Computed values

formula	symmetry	case	functional	remark	result
stibnite Sb₂S₃	Pnma, orthorhombic	copper interstitial	DD-RSH-CAM	a lower state may be missing; less sure for a partly filled d or f shell; a charge may not be stable; this method missed its lab check	transition level above valence band (+2/+1) 0.26 eV; transition level below conduction band (+2/+1) 1.56 eV; transition level above valence band (-1/-3) 1.60 eV; transition level below conduction band (-1/-3) 0.22 eV
Cl_Se + V_Se (same atomic plane) in a free-standing 2H-MoSe₂ ML	-	-	r²SCAN+rVV10+SOC	such values missed their lab check	transition level above valence band (+1/0) 0.40 eV; transition level below conduction band (+1/0) 1.07 eV; transition level relative to the vacuum level (+1/0) -5.08 eV; transition level above valence band (0/-1) 1.38 eV; transition level below conduction band (0/-1) 0.08 eV; transition level relative to the vacuum level (0/-1) -4.10 eV
zinc-blende AlAs	-	oxygen atom occupying an arsenic lattice site, spin magnetic moments of 1 and 0 μB in charge states 0 and -1, respectively	r2SCAN	this method missed its lab check	transition level above valence band (0/-1) 1.26 eV; transition level below conduction band (0/-1) 0.55 eV
tetragonal HfSiO₄	I4₁/amd, tetragonal	scandium atom occupying a hafnium lattice site, spin magnetic moments of 2 and 1 μB in charge states +1 and 0, respectively	DD-r²SCAN	the same atoms are lower as another defect	transition level above valence band (+1/0) 0.88 eV; transition level below conduction band (+1/0) 7.70 eV
cubic In₂O₃	-	complex of a tin atom occupying an indium lattice site and an oxygen self-interstitial, most stable configuration of each charge state	DD-r²SCAN	the pair may not be bound; not checked against measurements	transition level above valence band (+2/+1) 0.78 eV; pressure coefficient of the transition level's height above the valence band (+2/+1) -18 meV/GPa; pressure coefficient of the transition level's depth below the conduction band (+2/+1) 53 meV/GPa
wurtzite AlN	-	complex of a boron atom occupying an aluminum lattice site and the nitrogen vacancy, spin magnetic moments of 0 and 1 μB in charge states +3 and +2, respectively	HSE06	-	transition level above valence band (+3/+2) 1.35 eV; transition level below conduction band (+3/+2) 4.24 eV
monoclinic HfO₂	P2₁/c, monoclinic	complex of a fluorine atom occupying an oxygen lattice site and a lutetium atom occupying a hafnium lattice site, O site, CN = 3 (Hf), d_avg = 2.08 Å, M = 0 μB (q = 0), 1 μB (q = -1)	DD-r²SCAN	depends on the cell's size	transition level above valence band (0/-1) 6.18 eV; transition level below conduction band (0/-1) 0.40 eV
orthorhombic Si₂CN₄	Aea2, orthorhombic	sulfur atom occupying a nitrogen lattice site, site 8b, first coordination shell 1 × C, average site–C distance 1.21 Å	HSE06	the carriers may be the host's own; a charge may not be stable; the host's gap may be too narrow; this method missed its lab check	transition level above valence band (-1/-2) 4.96 eV; transition level below conduction band (-1/-2) 0.82 eV
alpha-Al₂O₃	-	copper interstitial, total magnetic moment 1 μB for q = 0 and 0 μB for q = -1, metastable configuration at q = -1	DD-r²SCAN	one charge is never the lowest (negative U)	transition level above valence band (0/-1) 8.73 eV; transition level below conduction band (0/-1) 1.42 eV
beta-Si₃N₄	-	complex of a carbon atom occupying a silicon lattice site and a carbon atom occupying a silicon lattice site, total magnetic moment 1 μB for q = +1 and 0 μB for q = 0, metastable configuration at q = 0	HISS	the pair isn't bound at some charges; this method missed its lab check	transition level above valence band (+1/0) 2.03 eV; transition level below conduction band (+1/0) 4.59 eV
orthorhombic Ta₃N₅	Cmcm, orthorhombic	selenium atom occupying a nitrogen lattice site, site 8f (3 × Ta, mean bond length 2.01 Å)	HSE06	an unsure finite-size correction; this method missed its lab check	transition level above valence band (+5/+3) 0.69 eV; transition level below conduction band (+5/+3) 1.58 eV
cubic ordered Mg₀.₂₅Zn₀.₇₅Se	P4̄3m, cubic	nickel interstitial, ordered phase of the alloy	DD-RSH-CAM	a lower state may be missing; less sure for a partly filled d or f shell; this method missed its lab check	transition level above valence band (+2/+1) 1.56 eV; transition level below conduction band (+2/+1) 1.81 eV
alpha-AlF3	R-3c	interstitial O	HSE06	a lower state may be missing; the guest may have taken a host atom's site; a charge may not be stable; the host's gap may be too narrow; this method missed its lab check	transition level above valence band (-1/-2) 6.34 eV; transition level below conduction band (-1/-2) 4.21 eV
4H-SiC	P6₃mc, hexagonal	complex of a magnesium atom occupying a silicon lattice site and a carbon self-interstitial, at a cubic (k) Si lattice site, total spin moment 0 μB in the 0 charge state and 1 μB in the -1 charge state	DD-r²SCAN	-	transition level above valence band (0/-1) 1.98 eV; transition level below conduction band (0/-1) 1.52 eV
InAl3P4	P-43m	Au on In's site, an ordered alloy	HSE06	spin-orbit coupling matters here, and is left out; less sure for a partly filled d or f shell; the host's gap may be too narrow	transition level above valence band (+1/0) 0.25 eV; transition level below conduction band (+1/0) 2.15 eV; transition level above valence band (0/-1) 0.91 eV; transition level below conduction band (0/-1) 1.49 eV; transition level above valence band (-1/-2) 1.35 eV; transition level below conduction band (-1/-2) 1.05 eV
beta-Ga₂O₃	-	complex of a chlorine atom occupying an oxygen lattice site and a zinc atom occupying a gallium lattice site, most stable configuration of each charge state	HSE06	not checked against measurements	transition level above valence band (+1/0) 0.54 eV; pressure coefficient of the transition level's height above the valence band (+1/0) -14 meV/GPa; pressure coefficient of the transition level's depth below the conduction band (+1/0) 60 meV/GPa